1. BaCu2Si (R-3m): MS-B86bl density of states within about 0.4 eV of the Fermi level 0.420 states/eV per atom
2. AgCs₂Cl₇ (I4/mmm): HSE06 hybrid DFT calculated band gap 1.94 eV